Calculated properties

Al<sub>4</sub>Na<sub>3</sub>KSi<sub>4</sub>O<sub>16</sub> in P2<sub>1</sub>, #4 by HSE06 hybrid DFT → calculated smallest direct band-gap energy E<sub>g</sub>,dir 6.55 eV
Al<sub>2</sub>SrSe<sub>4</sub> in Fddd, #70 by r2SCAN meta-GGA → average volume per atom 27.0 Å³/atom
Cu5FeO8 in F-43m by r2SCAN+U+rVV10 → average volume per atom 10.0 Å³/atom
antifluorite rubidium selenide by r2SCAN meta-GGA → bulk modulus B<sub>0</sub> 15 GPa